Computed values

[PET-MAD-S 1.6 (machine-learned potential)] GaAlB2N4 (R3m): C44 = 132.0 GPa, Poisson's ratio (Hill) = 0.267, empirical Vickers hardness estimate = 21.75 GPa, aggregate compressional wave velocity VP = 10.24 km/s, aggregate shear-wave velocity VS = 5.769 km/s, Debye temperature from elastic wave velocities = 941.4 K
[PET-OMat-S (machine-learned potential)] WRu3In2 (P4/mmm): C44 = 89.63 GPa, Poisson's ratio (Hill) = 0.325, aggregate compressional wave velocity VP = 4.814 km/s, aggregate shear-wave velocity VS = 2.453 km/s, Debye temperature from elastic wave velocities = 322.7 K
[PET-OMAD-S (machine-learned potential)] Y2SiSe (P4/mmm): C44 = 31.78 GPa, Poisson's ratio (Hill) = 0.253, aggregate compressional wave velocity VP = 5.105 km/s, aggregate shear-wave velocity VS = 2.937 km/s, Debye temperature from elastic wave velocities = 338.7 K
[PET-OMat-S (machine-learned potential)] tetragonal Al5N2As3 (I-4m2, No. 119): C44 = 55.55 GPa, Poisson's ratio (Hill) = 0.264, empirical Vickers hardness estimate = 8.418 GPa, aggregate compressional wave velocity VP = 6.811 km/s, aggregate shear-wave velocity VS = 3.857 km/s, Debye temperature from elastic wave velocities = 494.9 K
[HISS] BaSrCuAg (F-43m): C44 = 11.94 GPa, Poisson's ratio (Hill) = 0.271, aggregate compressional wave velocity VP = 2.811 km/s, aggregate shear-wave velocity VS = 1.576 km/s, Debye temperature from elastic wave velocities = 164.5 K
[MACE-MPA-0 (machine-learned potential)] hexagonal Sr3ZnGe3Si2 (P-62m, No. 189): C44 = 23.62 GPa, Poisson's ratio (Hill) = 0.319, aggregate compressional wave velocity VP = 3.774 km/s, aggregate shear-wave velocity VS = 1.944 km/s, Debye temperature from elastic wave velocities = 225.4 K
[PET-MAD-S 1.6 (machine-learned potential)] trigonal RbLiHgF6 (P312, No. 149): C44 = 11.91 GPa, Poisson's ratio (Hill) = 0.341, aggregate compressional wave velocity VP = 3.036 km/s, aggregate shear-wave velocity VS = 1.493 km/s, Debye temperature from elastic wave velocities = 192.7 K
[DFT (PBEsol)] trigonal NaCu3O2 (P-3m1, No. 164): C44 = 3.55 GPa
[PET-MAD-S 1.6 (machine-learned potential)] Ti2MoNbC4 (P4mm): C44 = 123.6 GPa, Poisson's ratio (Hill) = 0.246, aggregate compressional wave velocity VP = 8.451 km/s, aggregate shear-wave velocity VS = 4.906 km/s, Debye temperature from elastic wave velocities = 740.1 K
[PET-OMat-S (machine-learned potential)] rhombohedral Zn4SeTe3 (R3m, No. 160): C44 = 18.27 GPa, Poisson's ratio (Hill) = 0.294, aggregate compressional wave velocity VP = 3.690 km/s, aggregate shear-wave velocity VS = 1.993 km/s, Debye temperature from elastic wave velocities = 217.9 K
[DFT (PBEsol)] rhombohedral FrRuF6 (R-3m, No. 166): C44 = 2.66 GPa, maximum local spin moment = 1.723 μ_B, Poisson's ratio (Hill) = 0.320, aggregate compressional wave velocity VP = 2.024 km/s, aggregate shear-wave velocity VS = 1.042 km/s, Debye temperature from elastic wave velocities = 129.2 K
[PET-OMat-S (machine-learned potential)] trigonal Be3CdZn2Te6 (P3m1, No. 156): C44 = 19.71 GPa, Poisson's ratio (Hill) = 0.280, aggregate compressional wave velocity VP = 3.849 km/s, aggregate shear-wave velocity VS = 2.127 km/s, Debye temperature from elastic wave velocities = 234.9 K
[PET-OMat-S (machine-learned potential)] tetragonal KNa3Te2 (P-4m2, No. 115): C44 = 6.54 GPa, Poisson's ratio (Hill) = 0.301, aggregate compressional wave velocity VP = 3.205 km/s, aggregate shear-wave velocity VS = 1.709 km/s, Debye temperature from elastic wave velocities = 171.5 K
[SevenNet-l3i5 (machine-learned potential)] trigonal MoCu2Au2 (P-3m1, No. 164): C44 = 6.34 GPa, Poisson's ratio (Hill) = 0.431
[SevenNet-l3i5 (machine-learned potential)] tetragonal RbKMgGeO4 (I-4, No. 82): C44 = 18.87 GPa, maximum zone-centre phonon frequency ω_max of the modelled cell = 752.6 cm⁻¹, energy relative to the composition-weighted average of K2MgGeO4 and Rb2MgGeO4 in their I-4 forms = 9.876 meV/atom, Poisson's ratio (Hill) = 0.343, aggregate compressional wave velocity VP = 4.763 km/s, aggregate shear-wave velocity VS = 2.330 km/s
[DFT (LDA)] HfIrSn (F-43m): C44 = 45.03 GPa, Poisson's ratio (Hill) = 0.375, aggregate compressional wave velocity VP = 4.283 km/s, aggregate shear-wave velocity VS = 1.916 km/s, Debye temperature from elastic wave velocities = 235.8 K
[PET-OMat-S (machine-learned potential)] In5P4As (I-4): C44 = 40.34 GPa, Poisson's ratio (Hill) = 0.270, empirical Vickers hardness estimate = 4.576 GPa, aggregate compressional wave velocity VP = 4.504 km/s, aggregate shear-wave velocity VS = 2.527 km/s, Debye temperature from elastic wave velocities = 278.9 K
[PET-MAD-S 1.6 (machine-learned potential)] hexagonal BaPdP (P63/mmc, No. 194): C44 = 31.32 GPa, Poisson's ratio (Hill) = 0.319, aggregate compressional wave velocity VP = 4.167 km/s, aggregate shear-wave velocity VS = 2.151 km/s, Debye temperature from elastic wave velocities = 247.6 K
[DFT (PBEsol)] hexagonal Ru5Ir (P-62m, No. 189): C44 = 199.3 GPa, isotropically averaged Drude plasma energy = 7.778 eV, intraband plasma energy for polarisation parallel to the basal plane = 7.490 eV, intraband plasma frequency ωp (E ∥ c) = 8.323 eV, direction-averaged ρλ = 5.275 10⁻¹⁶ Ω m², bulk resistivity × MFP, basal plane = 5.745 10⁻¹⁶ Ω m²
[MACE-MPA-0 (machine-learned potential)] V6CoSe2 (P-62m): C44 = 72.26 GPa, Poisson's ratio (Hill) = 0.343, aggregate compressional wave velocity VP = 5.550 km/s, aggregate shear-wave velocity VS = 2.711 km/s, Debye temperature from elastic wave velocities = 383.7 K
[PET-OMat-S (machine-learned potential)] tetragonal Pt2PdGa (P4/mmm, No. 123): C44 = 57.65 GPa, Poisson's ratio (Hill) = 0.383, aggregate compressional wave velocity VP = 3.973 km/s, aggregate shear-wave velocity VS = 1.733 km/s, Debye temperature from elastic wave velocities = 235.1 K
[PET-OMAD-S (machine-learned potential)] tetragonal BeCu2GeTe4 (I-42m, No. 121): C44 = 35.82 GPa, Poisson's ratio (Hill) = 0.308, aggregate compressional wave velocity VP = 3.890 km/s, aggregate shear-wave velocity VS = 2.049 km/s, Debye temperature from elastic wave velocities = 232.4 K
[PET-OMat-S (machine-learned potential)] AcInSe2 (R-3m): C44 = 17.18 GPa, Poisson's ratio (Hill) = 0.283, aggregate compressional wave velocity VP = 2.969 km/s, aggregate shear-wave velocity VS = 1.632 km/s, Debye temperature from elastic wave velocities = 166.3 K
[SevenNet-0 (machine-learned potential)] rhombohedral Ir4Cu3 (R3, No. 146): C44 = 41.66 GPa, Poisson's ratio (Hill) = 0.401, aggregate compressional wave velocity VP = 4.113 km/s, aggregate shear-wave velocity VS = 1.676 km/s, Debye temperature from elastic wave velocities = 236.9 K